DFT results

1. Sn2ZrTiO6 (space group R3m): PBE0 calculated widest gap near the Fermi level 3.941 eV, calculated gap between filled and empty levels 3.941 eV